DFT results

compound, case, theory, remark, result
α-cristobalite SiO2(101) with 4.9 single silanols per nm², "reaction O-Ta(NtBu)(NMe2)2* + NH3 → O-Ta(NtBu)(NH2)(NMe2)* + HNMe2 (co-reactant's ligand exchange; following O-H* + Ta(NtBu)(NMe2)3 → O-Ta(NtBu)(NMe2)2* + HNMe2; the grafted Ta is bonded to one O of the surface), 1.63 nm² cell", transition-state theory on r²SCAN+rVV10, this method missed its lab check on barriers; a lower path may exist, common logarithm of the rate coefficient in s⁻¹ for reaction from the adsorbed state at T = 300 °C 6.2; common logarithm of the rate coefficient in s⁻¹ for reaction from the adsorbed state at T = 400 °C 7.2
otherwise clean Si0.5Ge0.5(001)-2×1 with its in-plane lattice constant fixed to that of Si (strain −2.0%), "reaction CH2* → CH* + H* (decomposition of an adsorbed fragment; the group's H moves to a surface Si atom that is two bonds from its site) bridging the two atoms of one dimer (Si and Si), lateral cell area of 2.36 nm²", transition-state theory on RPBE//r²SCAN+rVV10, r2SCAN+rVV10 missed its lab check on barriers; one random arrangement of the alloy, log10 of the rate constant in s⁻¹ at 400 °C -0.9; log10 of the rate constant in s⁻¹ at 600 °C 2.4; log10 of the rate constant in s⁻¹ at 800 °C 4.4; log10 of the rate constant in s⁻¹ at 1000 °C 5.8
otherwise clean Ge(001) surface in its 2×1 reconstruction under +1.5% in-plane strain, "reaction PH2* → PH* + H* (decomposition of an adsorbed fragment; the group's H moves to a surface Ge atom that is two bonds from its site, and its P atom bonds to a surface Ge atom that is two bonds from its site) at the two atoms of one dimer (Ge-PH2 and Ge-H), lateral cell area of 2.64 nm²", transition-state theory on r²SCAN+rVV10, "this method missed its lab check on barriers; a state with two lone dangling bonds may have a lower, spin-polarized form; a structure isn't fully relaxed; its electronic state is in doubt; the path was followed in a higher electronic state", log10 of the rate constant in s⁻¹ at 300 °C 0.7; log10 of the rate constant in s⁻¹ at 400 °C 2.5; log10 of the rate constant in s⁻¹ at 500 °C 3.8
"hydroxylated α-Al2O3(0001), with 15.3 bridging OH per nm²", "reaction O-H* + B(OiPr)3 → O-B(OiPr)2* + iPrOH (first ligand exchange), lateral cell size 1.37 nm²", transition-state theory on rev-vdW-DF2//r²SCAN+rVV10, r2SCAN+rVV10 missed its lab check on barriers; a higher saddle may lie on the way; a lower path may exist, common logarithm of the rate coefficient in s⁻¹ for reaction from the adsorbed state at T = 100 °C -4.0; common logarithm of the rate coefficient in s⁻¹ for reaction from the adsorbed state at T = 200 °C -0.4; common logarithm of the rate coefficient in s⁻¹ for reaction from the adsorbed state at T = 300 °C 1.9; common logarithm of the rate coefficient in s⁻¹ for reaction from the adsorbed state at T = 400 °C 3.5
"amorphous Si2N2O with 1.7 NH2, 3.4 OH and 3.4 NH per nm²", "etch step (*NH)(*O)Si(OH)2 + H2O(g) + H2O(g) → (*O)Si(OH)3 + *NH2 + H2O(g) (H2O breaking the Si-N back bond, with a second H2O as the proton's relay; once the site has reacted with 1 H2O), at the Si that starts bonded to O at 1.62, O at 1.63, O at 1.66 and N at 1.71 Å, whose 1.71 Å bond breaks, 1.18 nm² cell", transition-state theory on HSE06-D3(BJ)//r²SCAN+rVV10, "r2SCAN+rVV10 missed its lab check on barriers; a higher saddle may lie on the way; its edge-sharing tetrahedra may be unusually reactive; one patch of a glass that a learned potential made; one site of one small amorphous model; the products lie above the transition state; the surface is metastable, as it has a lower form", common logarithm of the rate coefficient in s⁻¹ for crossing the barrier from the adsorbed state at 25 °C -24.3; common logarithm of the rate coefficient in s⁻¹ for crossing the barrier from the adsorbed state at 250 °C -8.8; common logarithm of the rate coefficient in s⁻¹ for crossing the barrier from the adsorbed state at 600 °C -0.5
adsorbate-free Co(0001), "reaction Ti(NMe2)3* → Ti(NMe2)2* + NMe2* (further dissociation; following Ti(NMe2)4 → Ti(NMe2)3* + NMe2*; the grafted Ti is bonded to three Co of the surface), lateral cell area of 0.84 nm²", transition-state theory on RPBE//r²SCAN+rVV10, not checked against measurements, log10 of the rate constant in s⁻¹ at 100 °C -9.8; log10 of the rate constant in s⁻¹ at 200 °C -5.2; log10 of the rate constant in s⁻¹ at 300 °C -2.1; log10 of the rate constant in s⁻¹ at 400 °C 0.0
Cl-covered Pd(111) (1.0 Cl atoms per nm² on the terrace), "etch step *Pd + *Cl → PdCl(g) (the Pd is an adatom, and takes Cl from the terrace), A = 1.05 nm² per surface cell", transition-state theory on rev-vdW-DF2//r²SCAN+rVV10, not checked against measurements; its electronic state is in doubt; the products lie above the transition state; the saddle may be that of another motion, log10 of the rate constant for crossing the barrier (in s⁻¹) at 25 °C 11.1; log10 of the rate constant for crossing the barrier (in s⁻¹) at 250 °C 11.6; log10 of the rate constant for crossing the barrier (in s⁻¹) at 600 °C 11.9
OH/Si(111) at 1 ML coverage (one OH on every topmost Si), "etch step (*Si)3Si(OH) + HF(g) + H2O(g) → (*Si)2SiF(OH) + *SiH + H2O(g) (HF breaking the Si-Si back bond, with H2O as the proton's relay), 1.15 nm² slab model", transition-state theory on HSE06-D3(BJ)//r²SCAN+rVV10, r2SCAN+rVV10 missed its lab check on barriers; a higher saddle may lie on the way, common logarithm of the rate coefficient in s⁻¹ for crossing the barrier from the adsorbed state at 25 °C -22.8; common logarithm of the rate coefficient in s⁻¹ for crossing the barrier from the adsorbed state at 250 °C -7.5; common logarithm of the rate coefficient in s⁻¹ for crossing the barrier from the adsorbed state at 600 °C 0.7
otherwise unpassivated AlAs(110) surface, "reaction PHC(CH3)3* → PH* + H* + CH2C(CH3)2(g) (β-hydride elimination; the group's β H atom goes to a surface As atom that is bonded to its site) at two bonded surface atoms (Al-PHC(CH3)3 and As-H), lateral cell area of 1.36 nm²", transition-state theory on RPBE//r²SCAN+rVV10, not checked against measurements; a lower path may exist, log10 of the rate constant in s⁻¹ at 400 °C -7.4; log10 of the rate constant in s⁻¹ at 550 °C -3.5; log10 of the rate constant in s⁻¹ at 700 °C -0.7
clean Si(001)-(2×1) under +1.5% biaxial strain, "reaction Bi (second layer) + Si (top layer) → Bi (top layer) + Si (second layer) (direct exchange between the top two layers; the two bonded atoms swap places directly, with no adatom or vacancy to help), lateral cell area of 2.44 nm²", transition-state theory on HSE06-D3(BJ)//r²SCAN+rVV10, not checked against measurements; a bare dimer is flat rather than buckled in some state; its electronic state is in doubt; on this stretched face a flat dimer may be lower, "base-10 logarithm of the rate constant (s⁻¹) at 400 °C, with an intermediate as the initial state 6.1; base-10 logarithm of the rate constant (s⁻¹) at 600 °C, with an intermediate as the initial state 7.7; base-10 logarithm of the rate constant (s⁻¹) at 800 °C, with an intermediate as the initial state 8.7; base-10 logarithm of the rate constant (s⁻¹) at 1000 °C, with an intermediate as the initial state 9.4"
clean GaP (110), "reaction Te (adatom) + P (top layer) → Te (top layer) + P (adatom) (an adatom's exchange into the top layer), lateral cell area of 1.25 nm²", transition-state theory on HSE06-D3(BJ)//r²SCAN+rVV10, not checked against measurements, log10 of the rate constant in s⁻¹ at 400 °C 4.8; log10 of the rate constant in s⁻¹ at 550 °C 6.3; log10 of the rate constant in s⁻¹ at 700 °C 7.3
β-Si3N4(10-10) with 4.5 NH2 and 4.5 NH per nm², "etch step (*N)3Si(OH) + H2O(g) + H2O(g) → (*N)2Si(OH)2 + *NH + H2O(g) (H2O breaking the Si-N back bond, with a second H2O as the proton's relay), 1.32 nm² cell", transition-state theory on rev-vdW-DF2//r²SCAN+rVV10, r2SCAN+rVV10 missed its lab check on barriers, common logarithm of the rate coefficient in s⁻¹ for crossing the barrier from the adsorbed state at 25 °C -30.2; common logarithm of the rate coefficient in s⁻¹ for crossing the barrier from the adsorbed state at 250 °C -12.4; common logarithm of the rate coefficient in s⁻¹ for crossing the barrier from the adsorbed state at 600 °C -2.9
clean InSb (110), "reaction Zn(C2H5)2(g) → ZnC2H5* + C2H5* (dissociative adsorption; ZnC2H5 goes to the Sb atom and C2H5 to the In atom) at two bonded surface atoms (bare In and bare Sb), lateral cell area of 1.80 nm²", transition-state theory on r²SCAN+rVV10, this method missed its lab check on barriers, log10 of the rate coefficient in s⁻¹ for crossing the barrier out of the adsorbed state at 300 °C 7.9; log10 of the rate coefficient in s⁻¹ for crossing the barrier out of the adsorbed state at 400 °C 8.6; log10 of the rate coefficient in s⁻¹ for crossing the barrier out of the adsorbed state at 500 °C 9.0
"hydroxylated rutile SnO2(110), with 4.7 terminal OH and 4.7 bridging OH per nm²", "reaction O-InEt2* + H2O → O-InEt(OH)* + C2H6 (co-reactant's ligand exchange; following O-H* + InEt3 → O-InEt2* + C2H6; the grafted In is bonded to one O and one OH of the surface), 1.29 nm² cell", transition-state theory on RPBE//r²SCAN+rVV10, r2SCAN+rVV10 missed its lab check on barriers; a higher saddle may lie on the way; sensitive to the slab's thickness, log10 of the rate coefficient in s⁻¹ for crossing the barrier out of the adsorbed state at 300 °C 4.3; log10 of the rate coefficient in s⁻¹ for crossing the barrier out of the adsorbed state at 400 °C 5.6
"2×1-reconstructed Ge(001), otherwise H-terminated", "reaction F* + H* → HF(g) (recombinative desorption) at neighbouring atoms of two dimers in one row (Ge-F and Sn-H), lateral cell area of 2.56 nm²", transition-state theory on RPBE//r²SCAN+rVV10, r2SCAN+rVV10 missed its lab check on barriers, log10 of the rate constant in s⁻¹ at 300 °C 1.1; log10 of the rate constant in s⁻¹ at 400 °C 2.9; log10 of the rate constant in s⁻¹ at 500 °C 4.2
clean Sc2O3(111) surface of the bixbyite phase, "ligand transfer O* + Hacac → O-H* + acac*, which hands acac to a top Sc atom (originally bonded to 5 O), A = 1.67 nm² per surface cell", transition-state theory on HSE06-D3(BJ)//r²SCAN+rVV10, not checked against measurements; a lower path may exist, "log10 of the unimolecular rate constant in s⁻¹ at 150 °C, adsorbed state to transition state 12.0"
"hydroxylated β-Ga2O3(010), with 5.8 terminal OH and 5.8 bridging OH per nm²", "reaction O-H* + AlCl3 → O-AlCl2* + HCl (first ligand exchange), 1.37 nm² cell", transition-state theory on r²SCAN+rVV10, this method missed its lab check on barriers; a lower path may exist; the products lie above the transition state; the saddle may be that of another motion, "base-10 logarithm of the rate constant (s⁻¹) at 100 °C, with an intermediate as the initial state -0.8; base-10 logarithm of the rate constant (s⁻¹) at 200 °C, with an intermediate as the initial state 2.3; base-10 logarithm of the rate constant (s⁻¹) at 300 °C, with an intermediate as the initial state 4.4; base-10 logarithm of the rate constant (s⁻¹) at 400 °C, with an intermediate as the initial state 5.8"
clean (2×2)-reconstructed InN(0001) with indium adatoms, "reaction Al(CH3)3(g) → Al(CH3)2* + CH3* (dissociative adsorption; Al(CH3)2 goes to the In rest atom and CH3 to the In adatom) at an adatom and the nearest rest atom (bare In and bare In), lateral cell area of 1.30 nm²", transition-state theory on rev-vdW-DF2//r²SCAN+rVV10, r2SCAN+rVV10 missed its lab check on barriers; this method's largest rise lies between other states, log10 of the rate coefficient in s⁻¹ for crossing the barrier out of the adsorbed state at 400 °C 11.3; log10 of the rate coefficient in s⁻¹ for crossing the barrier out of the adsorbed state at 550 °C 11.7; log10 of the rate coefficient in s⁻¹ for crossing the barrier out of the adsorbed state at 700 °C 12.0
otherwise H-passivated C(110) diamond surface, "reaction Cl* + H* → HCl(g) (recombinative desorption) at two bonded surface atoms (C-Cl and C-H), lateral cell area of 1.07 nm²", transition-state theory on HSE06-D3(BJ)//r²SCAN+rVV10, r2SCAN+rVV10 missed its lab check on barriers; a higher saddle may lie on the way; the products lie above the transition state; the saddle may be that of another motion, log10 of the rate constant in s⁻¹ at 700 °C 4.6; log10 of the rate constant in s⁻¹ at 900 °C 6.7; log10 of the rate constant in s⁻¹ at 1100 °C 8.2
(0001) surface of LaF3, "ligand transfer F* + ZrCl4 → Cl* + ZrFCl3, which hands Cl to a top La atom (originally bonded to 9 F), A = 1.33 nm² per surface cell", transition-state theory on rev-vdW-DF2//r²SCAN+rVV10, r2SCAN+rVV10 missed its lab check on barriers; a higher saddle may lie on the way; a lower path may exist; the products lie above the transition state, "log10 of the unimolecular rate constant in s⁻¹ at 150 °C, adsorbed state to transition state 6.5; log10 of the unimolecular rate constant in s⁻¹ at 250 °C, adsorbed state to transition state 7.6; log10 of the unimolecular rate constant in s⁻¹ at 350 °C, adsorbed state to transition state 8.4"
adsorbate-free Ta(110), "reaction ZnEt* → Zn* + Et* (further dissociation; following ZnEt2 → ZnEt* + Et*; the grafted Zn is bonded to three Ta of the surface), lateral cell area of 1.23 nm²", transition-state theory on r²SCAN+rVV10, not checked against measurements, log10 of the rate constant in s⁻¹ at 100 °C 8.4; log10 of the rate constant in s⁻¹ at 200 °C 9.2; log10 of the rate constant in s⁻¹ at 300 °C 9.7; log10 of the rate constant in s⁻¹ at 400 °C 10.0
clean GaP(110) surface, "etch step *PH2 + *PH → *P + PH3(g) (PH3 forming from PH2 and a neighbouring PH; once the site has reacted with 3 HCl), 1.25 nm² slab model", transition-state theory on rev-vdW-DF2//r²SCAN+rVV10, not checked against measurements; the initial surface may have a lower form; the products lie above the transition state, log10(k/s⁻¹) for barrier crossing at 25 °C -12.9; log10(k/s⁻¹) for barrier crossing at 250 °C -1.3; log10(k/s⁻¹) for barrier crossing at 600 °C 4.9
otherwise unpassivated GaN(10-10) surface, "reaction Al(CH3)2* + H* → AlCH3* + CH4(g) (elimination from an adsorbed fragment; the group's CH3 leaves with the other site's H) at two bonded surface atoms (Ga-H and N-Al(CH3)2), lateral cell area of 1.32 nm²", transition-state theory on r²SCAN+rVV10, not checked against measurements; the surface rearranged as it relaxed, "log10[k(700 °C)/s⁻¹], starting from the first state of the path 2.5; log10[k(900 °C)/s⁻¹], starting from the first state of the path 4.5; log10[k(1100 °C)/s⁻¹], starting from the first state of the path 5.9"
a-Ta2O5 with 4.7 OH/nm², "reaction O-Zr(NMe2)3* + H2O → O-Zr(NMe2)2(OH)* + HNMe2 (co-reactant's ligand exchange; following O-H* + Zr(NMe2)4 → O-Zr(NMe2)3* + HNMe2; the grafted Zr is bonded to two O and one OH of the surface), lateral cell area of 1.27 nm²", transition-state theory on r²SCAN+rVV10, this method missed its lab check on barriers; a higher saddle may lie on the way; one patch of a glass that a learned potential made; the reference surface relaxed to a lower form; the starting fragment isn't quite the equation's, log10 of the rate coefficient in s⁻¹ for crossing the barrier out of the adsorbed state at 300 °C 5.3; log10 of the rate coefficient in s⁻¹ for crossing the barrier out of the adsorbed state at 400 °C 6.3
clean GaAs(110), "reaction PH2C(CH3)3(g) → PHC(CH3)3* + H* (dissociative adsorption; PHC(CH3)3 goes to the Ga atom and H to the As atom) at two bonded surface atoms (bare Ga and bare As), 1.35 nm² cell", transition-state theory on RPBE//r²SCAN+rVV10, r2SCAN+rVV10 missed its lab check on barriers, log10 of the rate coefficient in s⁻¹ for crossing the barrier out of the adsorbed state at 400 °C 3.2
"OH/H-terminated AlN(10-10), with one OH per surface Al and one H per surface N", "reaction O-H* + Si2Cl6 → O-Si(SiCl3)Cl2* + HCl (first ligand exchange; SiCl3 = trichlorosilyl), lateral cell area of 0.93 nm²", transition-state theory on ωB97M-V//r²SCAN+rVV10, r2SCAN+rVV10 missed its lab check on barriers; a barrierless path may exist; a lower path may exist, log10 of the rate coefficient in s⁻¹ for crossing the barrier out of the adsorbed state at 300 °C 7.9; log10 of the rate coefficient in s⁻¹ for crossing the barrier out of the adsorbed state at 400 °C 8.5
bare wurtzite ZnO(10-10), "reaction Si2Cl6 → SiCl3* + SiCl3* (dissociative adsorption; SiCl3 = trichlorosilyl), 1.34 nm² cell", transition-state theory on ωB97M-V//r²SCAN+rVV10, r2SCAN+rVV10 missed its lab check on barriers, log10 of the rate coefficient in s⁻¹ for crossing the barrier out of the adsorbed state at 100 °C 8.2; log10 of the rate coefficient in s⁻¹ for crossing the barrier out of the adsorbed state at 200 °C 9.1; log10 of the rate coefficient in s⁻¹ for crossing the barrier out of the adsorbed state at 300 °C 9.7; log10 of the rate coefficient in s⁻¹ for crossing the barrier out of the adsorbed state at 400 °C 10.1
clean Y2O3(111) surface of the bixbyite phase, "ligand transfer O* + BF3 → O-BF2* + F*, which hands F to a top Y atom (originally bonded to 5 O), A = 1.94 nm² per surface cell", transition-state theory on HSE06-D3(BJ)//r²SCAN+rVV10, not checked against measurements; the ligand ends on another atom, "log10 of the unimolecular rate constant in s⁻¹ at 150 °C, adsorbed state to transition state 7.1; log10 of the unimolecular rate constant in s⁻¹ at 250 °C, adsorbed state to transition state 8.4; log10 of the unimolecular rate constant in s⁻¹ at 350 °C, adsorbed state to transition state 9.3"
"otherwise clean GaN(10-10), with one Si atom in the nearest like top site that isn't bonded to the site", "reaction CH3* + H* → CH4(g) (recombinative desorption) at two bonded surface atoms (Ga-CH3 and N-H), 1.32 nm² cell", transition-state theory on HSE06-D3(BJ)//r²SCAN+rVV10, r2SCAN+rVV10 missed its lab check on barriers, log10 of the rate constant in s⁻¹ at 700 °C 1.2; log10 of the rate constant in s⁻¹ at 900 °C 3.2; log10 of the rate constant in s⁻¹ at 1100 °C 4.7
4H-SiC(0001) with bilayer-height steps and H termination away from the reaction site, "reaction CH3* + H* → CH2* + H2(g) (elimination from an adsorbed fragment; the group's H leaves with the other site's H) at two neighbouring atoms of a step's edge (C-CH3 and C-H), lateral cell area of 2.62 nm²", transition-state theory on RPBE//r²SCAN+rVV10, not checked against measurements; a lower path may exist; the saddle may be that of another motion, log10 of the rate constant in s⁻¹ at 1100 °C 2.1; log10 of the rate constant in s⁻¹ at 1350 °C 4.2; log10 of the rate constant in s⁻¹ at 1600 °C 5.8
otherwise unpassivated GaSb(110) surface, "reaction Al(CH3)2* → AlCH3* + CH3* (decomposition of an adsorbed fragment; the group's CH3 moves to a surface Ga atom that is bonded to its site, and its Al atom bonds to a surface Ga atom that is bonded to its site) at two bonded surface atoms (Ga-CH3 and Sb-Al(CH3)2), lateral cell area of 1.58 nm²", transition-state theory on RPBE//r²SCAN+rVV10, r2SCAN+rVV10 missed its lab check on barriers; the surface rearranged as it relaxed, "log10[k(400 °C)/s⁻¹], starting from the first state of the path 7.3; log10[k(550 °C)/s⁻¹], starting from the first state of the path 8.2; log10[k(700 °C)/s⁻¹], starting from the first state of the path 8.8"
"hydroxylated anatase TiO2(001), OH_t density = 4.7 nm⁻² (t = terminal)", "reaction O-H* + O-Ti(OEt)3* → (O)2Ti(OEt)2* + EtOH (later ligand exchange; following O-H* + Ti(OEt)4 → O-Ti(OEt)3* + EtOH; the grafted Ti is bonded to one O and one OH of the surface), lateral cell area of 1.28 nm²", transition-state theory on r²SCAN+rVV10, this method missed its lab check on barriers; a higher saddle may lie on the way; a lower path may exist; the products lie above the transition state, log10 of the rate constant in s⁻¹ at 100 °C 3.6; log10 of the rate constant in s⁻¹ at 200 °C 5.8; log10 of the rate constant in s⁻¹ at 300 °C 7.2; log10 of the rate constant in s⁻¹ at 400 °C 8.2